Calculated properties

clean Ru(0001), reaction [C4H11O3P]* + Ru(dmbd)(CO)3 → [C4H11O3P]Ru(dmbd)(CO)2* + CO (Ru(dmbd)(CO)3 = tricarbonyl(2,3-dimethylbutadiene)ruthenium) at a full inhibitor layer of butylphosphonic acid (bound by BuPO3H2 → PC4H10O3* + ½ H2; 5.7 per nm²), less one molecule per cell,, 1.57 nm² cell / r2SCAN+rVV10 (remark: not checked against measurements; a higher saddle may lie on the way; a spectator ligand has slipped on or left its metal; the reference layer relaxed to a lower form) / transition-state energy (relative to the separated reactants): 2.40 eV / activation barrier (from the adsorbed state): 2.84 eV
amorphous SiO2 with 4.1 OH per nm², reaction O-H* + Ru(tmm)(CO)3 → O-Ru(CO)3(tmm·H)* (Ru(tmm)(CO)3 = tricarbonyl(trimethylenemethane)ruthenium) at a full inhibitor layer of (dimethylamino)trimethylsilane (bound by SiMe3(NMe2) + H* → SiC3H9* + C2H7N; 2.8 per nm²), 1.45 nm² cell / optB88-vdW//r2SCAN+rVV10 (remark: not checked against measurements; an unconfirmed saddle; one patch of a glass that a learned potential made; the slab has a lower form) / transition-state energy (relative to the separated reactants): 2.21 eV / activation barrier (from the adsorbed state): 2.93 eV / shift of the transition-state energy by the inhibitor (inhibited less uninhibited surface, each at its best site): 2.31 eV
amorphous Si3N4 with 4.3 NH2 and 4.3 NH per nm², reaction WF6 → WF5* + F* (opening one of the surface's Si-N bonds), 1.16 nm² cell / optB88-vdW//r2SCAN+rVV10 (remark: r2SCAN+rVV10 missed its lab check on barriers; a higher saddle may lie on the way; an unconfirmed saddle; its edge-sharing tetrahedra may be unusually reactive; one patch of a glass that a learned potential made; the slab has a lower form) / transition-state energy (relative to the separated reactants): -0.47 eV
a-HfO2 with a surface OH coverage of 6.7 per nm², reaction O-H* + Hf(MeCp)2Me2 → O-Hf(MeCp)2Me* + CH4 (Hf(MeCp)2Me2 = dimethylbis(methylcyclopentadienyl)hafnium) at a full inhibitor layer of bis(dimethylamino)dimethylsilane (bound by SiMe2(NMe2)2 + H* → SiC4H12N* + C2H7N; 1.7 per nm²), less one molecule per cell,, 1.19 nm² cell / HSE06-D3(BJ)//r2SCAN+rVV10 (remark: not checked against measurements; one patch of a glass that a learned potential made) / transition-state energy (relative to the separated reactants): -0.45 eV / activation barrier (from the adsorbed state): 1.16 eV / shift of the transition-state energy by the inhibitor (inhibited less uninhibited surface, each at its best site): 0.17 eV / reaction energy (from the separated reactants to the adsorbed products): -2.48 eV / reaction energy (from the separated reactants to the separated products): -2.18 eV
amorphous Al2O3 with 7.2 OH per nm², reaction Si3H8 → SiH(SiH3)2* + H*, 1.11 nm² cell / rev-vdW-DF2//r2SCAN+rVV10 (remark: r2SCAN+rVV10 missed its lab check on barriers; a higher saddle may lie on the way; one patch of a glass that a learned potential made; the slab has a lower form) / transition-state energy (relative to the separated reactants): 0.71 eV